crystal, space group, case, theory, remark, result
amorphous Hf2Si2O5N2, -, "reaction Si-N + H2 → Si-H + H-N of one molecule with one Si-N bond, at one 1.78 Å bond picked for a low product, with the attacked Si bonded to 3 O and 1 N, and the leaving N to 3 Si at angles of 116° and 120° to the bond", r²SCAN+rVV10, this method missed its lab check on reaction energies; a learned potential made the glass; the search is unsure in glasses with a metal, reaction energy relative to the gas-phase molecule and the pristine glass (negative = exothermic) -1.25 eV
clean (110) surface of InP, -, "neutral Bi atom on P's site, cell cross-section 1.47 nm² parallel to the surface", rev-vdW-DF2//r²SCAN+rVV10, r2SCAN+rVV10 missed its lab check, "E(top layer) − E(layer 6) -1.12 eV; ΔE_seg(L6→L2), negative for favourable segregation -0.19 eV; segregation energy from the sixth atomic layer to the third atomic layer, negative if favourable -0.17 eV; fourth-layer segregation energy, referenced to the sixth layer, negative if favourable -0.03 eV"
bare wurtzite ZnO(10-10), -, "ordered monolayer of the thiol C2H6S (R-SH → RS* + H*, R = ethyl, H* on a surface anion)", optB88-vdW on rev-vdW-DF2 geometries, "not checked against measurements; a small difference, which magnifies errors", ΔE_rxn per additional molecule for a coverage change from 2.98 to 3.98 nm⁻² (exothermic if negative) -1.9 eV; ΔE_rxn per additional molecule for a coverage change from 3.98 to 4.47 nm⁻² (exothermic if negative) -1.5 eV
gas-phase dissociative ionization e⁻ + ScCl2(NEt2) → ScCl(NEt2) + Cl⁺ + 2 e⁻, -, -, B2GP-PLYP-D3(BJ)//ωB97X-D3(BJ), not checked against measurements, thermochemical threshold E_th(0 K) 18.30 eV
C2H6* → 2 CH3* on Al-terminated Ni2Al3(10-11), -, -, harmonic transition-state theory on RPBE//rev-vdW-DF2, -, "log10 of the rate constant of the forward reaction in s⁻¹ at 200 °C -9.9; log10 of the rate constant of the forward reaction in s⁻¹ at 300 °C -5.9; log10 of the rate constant of the forward reaction in s⁻¹ at 400 °C -3.1; log10 of the reverse rate coefficient in s⁻¹ per surface site at 300 °C, for unit coverages of the reacting species -12.4; log10 γ at 300 °C, γ = reaction probability per gas-surface collision -20.5"
amorphous InGaZnO4 surface with 6.9 OH nm⁻², -, "etch step *Zn + *OH + HF(g) + NH3(g) → *Zn-F + H2O(g) + NH3(g) (HF turning OH into H2O, with NH3 as the proton's relay, with its F going to Zn), simulation cell with a 1.16 nm² cross-section parallel to the surface", r²SCAN+rVV10, "one patch of a glass that a learned potential made; the saddle covers only a later part of the step; the surface is metastable, as it has a lower form", "oxygen-zinc distance in the transition-state geometry, for the bond that breaks 3.56 angstrom; lower bound on the imaginary frequency of the transition state 201 1/cm"
bare W(110), -, "band of the up-and-down vibration of H bonded to three W (mixed with the in-plane vibration of H bonded to three W; one mode per cell) at the reacting site after the step EtSH → SEt* + H* (EtSH dissociates at a bond to H), 1.1 nm² cell", DFT (PBEsol), not checked against measurements; the product may have lower forms, IR intensity per cell with the field normal to the surface 0.0 km/mol
RuSi, Pm-3m, "Be migration by the vacancy mechanism, on Ru's site, paired with a vacancy of Ru", r2SCAN meta-GGA, not checked against measurements, solute–vacancy binding energy (positive = attractive) 0.11 eV